Computed values

At the MS-B86bl level, Sb₂O₃ in P6₃mc, No. 186 (at 12 GPa) shows a theoretical band gap of 0.68 eV. In the lab, Sb2O3 (phase not stated) at ambient pressure shows a band gap of 4.2 eV.
According to PET-OMAD-S (machine-learned potential), wurtzite-derived Zn₂PN₃ has a volume of 10.4 Å3/atom.
At the PBE0 level, In₃AlP₂As₂ in P3m1, No. 156 shows a theoretical Eg^dir of 1.767 eV.
According to r2SCAN+D3(BJ), C₂₄H₂₂N₂O₄ in P1̄, No. 2 (remark: doubtful: two programs disagree under rVV10) has a unit cell dimension b of 6.090 Å.
According to DFT (LDA), the Rh-Co-Zn-Al compound RhCoZnAl in F4̄3m, No. 216 has a theoretical band gap of 0.00 eV.
According to DFT (r2SCAN), the Sr-Hg-Ga compound SrHg₂Ga₂ in P4/nmm, No. 129 (under biaxial strain of +1% in the (110) plane) (remark: doubtful) has a density of states N(E) averaged over approximately EF ± 0.2 eV of 0.325 states/eV per atom.
At the rVV10 level, UAu2Si2 in P4/nmm (remark: not the ground state; doubtful: it includes the strain energy of another functional's geometry) shows a ΔHf of -0.12 eV/atom.
At the PET-OMat-S (machine-learned potential) level, the yttrium bismuth oxide YBiO₄ in I4₁/amd, No. 141 (under biaxial strain of -2.4% in the (001) plane) shows an E_strain of 10.26 meV atom⁻¹ and an avg. in-plane stress (+ = tension) of -4.327 GPa.